AgCoY₂ [Fm3̄m]; PBE; E_f -0.2 eV/atom
CuAg₃F₆ [P3̄m1]; r2SCAN; E_f -1.4 eV/atom
MnLa₂O₄ [I4/mmm]; r2SCAN+rVV10; E_f -3.2 eV/atom
KLuTe2 [P-3m1]; HSE06; E_f -1.5 eV/atom
Na2Mg2OS2 [I4/mmm]; r2SCAN+rVV10; E_f -1.9 eV/atom
Nb₃SnS₆ [R3̄m]; r2SCAN; E_f -1.1 eV/atom
I₂O₅ [P2₁]; r2SCAN+D4; E_f -0.2 eV/atom [experiment: I2O5 (P21/c): formation enthalpy -158.1 kJ/mol, or -0.2341 eV/atom (298 K)]
GaFeO₃ [Pna2₁]; r2SCAN+U; E_f -1.9 eV/atom
NbHS₂ [P6₃/mmc]; r2SCAN+rVV10; E_f -1.0 eV/atom
Pd₁₄Co₃Rb₂ [R3̄m]; r2SCAN; E_f 0.1 eV/atom
AuPSe [R3̄]; r2SCAN; E_f -0.1 eV/atom
Co₂LaBaO₆ [P4₂/mmc]; r2SCAN; E_f -2.2 eV/atom